First-principles data

1. hydroxylated anatase TiO$_{2}$(001) slab with 4.7 terminally bound OH per nm² of surface, surface Ti atom (bonded to 5 O, and to N of the adsorbate; 1.4 Å below the adsorbate-free surface's top heavy atom) beside reacted Hf(NMe2)4 (turned into C8H25HfN4 (with H from the slab, on O and Ti)), adsorbate coverage of 0.78 per nm²: r2SCAN on r2SCAN+rVV10 geometries (remark: the real surface's full reconstruction is left out; other products may be lower; less sure, as electrons probably drifted into a level that the hole pulls down) Bader charge of Ti (with the core hole, counting its charge) 2.04 e
2. 1H-WSe$_{2}$ monolayer, free-standing, with one top-side Se point vacancy and one Ti atom, adsorption geometry, approach from the underside: r2SCAN+rVV10 Bader charge of Ti 1.19 e, Hirshfeld moment of Ti 1.92 μB, net spin moment 2 μB, shortest Ti-Se distance 2.45 Å, shortest Ti-W distance 3.18 Å
3. an extra Ti atom in amorphous W2C, relaxed from the largest voids, mean over sites: r²SCAN (remark: a learned potential made the glass) Bader charge of Ti (at rest) 1.41 e, Bader volume of Ti (at rest) 8.8 Å³, magnetic moment of Ti (at rest) 0.0 μB, distance from Ti to its nearest atom (at rest) 2.10 Å
4. clean (100) surface of TiN, surface Ti atom (bonded to 5 N, and to C of the adsorbate; 0.1 Å above the adsorbate-free surface's top heavy atom) beside intact adsorbed Mo(CO)6, adsorbate coverage of 0.86 per nm²: r2SCAN on r2SCAN+rVV10 geometries Bader charge of Ti (ground state) 1.81 e, Bader charge of Ti (with the core hole, counting its charge) 1.44 e
5. clean (001)-oriented C54 TiSi$_{2}$ surface, surface Ti atom (bonded to 8 Si, and to N of the adsorbate; 0.1 Å above the adsorbate-free surface's top heavy atom) beside intact adsorbed HNMe2, adsorbate coverage of 0.64 per nm²: r2SCAN on r2SCAN+rVV10 geometries (remark: the thin slab distorts; the surface is metastable, as it has a lower form) Bader charge of Ti (ground state) 1.33 e, Bader charge of Ti (with the core hole, counting its charge) 0.93 e
6. Ti adatom on suspended single-layer 1H-MoS$_{2}$ with a single Re_Mo substitution, as adsorbed: r2SCAN+rVV10 Bader charge of Ti 1.45 e, Hirshfeld moment of Ti 0.60 μB, net spin moment 1 μB, shortest Ti-S distance 2.20 Å, shortest Ti-Re distance 2.56 Å
7. o-phase Hf$_{0.5}$Zr$_{0.5}$O$_{2}$ MIM stack (TiN(111) electrodes, O excess of 5.6 atoms nm⁻²), Ti atom (bonded to 3 N at 1.99 to 2.09 Å, 2 O at 2.15 Å and 1 F at 2.42 Å; bonded to the added F; in the electrode's outer plane that the polarization points away from) at F on O's site (1.3 Å outside the electrode's outer plane that the polarization points away from) in a stack: r²SCAN (remark: one small model of the interface; the oxide has a head-to-head domain wall) Bader charge of Ti (ground state) 1.75 e
8. Mo(110), with half a layer of O in threefold hollows (2×1), Ti atom (in Cl3Ti; bonded to 3 Cl, and to 2 O of the surface) of the adsorbed product of the step TiCl4 → TiCl3* + Cl*, coverage 0.89 per nm²: r2SCAN on r2SCAN+rVV10 geometries (remark: the product may have lower forms) Bader charge of Ti (ground state) 1.95 e, Bader charge of Ti (with the core hole, counting its charge) 1.59 e, adsorbate's gain of Bader electrons with the core hole (which overstates the charge transfer) 1.24
9. GaSb in F$\bar{4}$3m, cubic, Ti substituting for Ga at the (110) antiphase boundary, defect charge of +1: r2SCAN (VASP) Bader charge of Ti (on the site nearest the fault plane) 1.3 e, shortest Ti-Ga distance (on the site nearest the fault plane) 2.584 Å, displacement of Ti off its site (on the site nearest the fault plane) 0.12 Å, Bader charge of Ti (far from the fault) 1.3 e, shortest Ti-Sb distance (far from the fault) 2.696 Å, displacement of Ti off its site (far from the fault) 0.02 Å
10. amorphous Al2O3 with 7.2 OH per nm², Ti atom (bonded to 4 O, and to O of the surface) of intact adsorbed Ti(OMe)4, coverage 0.90 per nm²: r2SCAN on r2SCAN+rVV10 geometries (remark: one small patch, and a learned potential made the glass; the surface is metastable, as it has a lower form) Bader charge of Ti (ground state) 2.24 e
11. monoclinic HfO2(001) between TiN(111) electrodes, Ti atom (bonded to 1 O at 2.00 Å and 3 N at 2.01 to 2.09 Å; in the electrode's outer plane) in a stack: r²SCAN (remark: one small model of the interface) Bader charge of Ti (ground state) 1.23 e
12. Si in P6$_{3}$/mmc, hexagonal, substitutional Ti on the Si site at the I3 (T2) (0001) stacking fault, defect charge of 0: r2SCAN (VASP) Bader charge of Ti (on the site nearest the fault plane) 1.2 e, shortest Ti-Si distance (on the site nearest the fault plane) 2.492 Å, displacement of Ti off its site (on the site nearest the fault plane) 0.03 Å, Bader charge of Ti (far from the fault) 1.2 e, shortest Ti-Si distance (far from the fault) 2.501 Å, displacement of Ti off its site (far from the fault) 0.02 Å